Computed values

Crystal, Space group, Method, Result
Zr2Mn3Cu, No. 166, DFT-r2SCAN, largest atomic moment 3.42 μB; magnetisation 0.89 T; size of the spin polarisation at Fermi level 20 %; lead of parallel spins over the best other order 22 meV per magnetic atom
CaBi2SeS3, No. 160, r²SCAN with spin-orbit coupling, spin splitting at the valence edge in r2SCAN 0.000 meV; Rashba coefficient of the valence edge in r2SCAN 0.13 eV Å; share of the valence edge's spins on one axis in r2SCAN 50 %; overall share of the valence edge's spins on one axis in r2SCAN 50 %; spin splitting at the conduction edge in r2SCAN 34 meV
LiMgPdH6, F-43m, DFT-PBE, net magnetic moment 0.00 μB/atom
C4N5S3Cl3, No. 11, r²SCAN+D4, formation energy 0.14 eV/atom
ScReB4, No. 65, DFT-r2SCAN, formation energy -0.62 eV/atom
K2Co2O5, No. 12, r²SCAN+U, formation energy -1.18 eV/atom
LiBC, No. 187, DFT-PBE, volume 7.7 Å³/atom
Cs3Mg2F7, No. 139, DFT-r2SCAN, centre of the filled Cs p states -4.50 eV; empty range of energy above the Cs p band 0.05 eV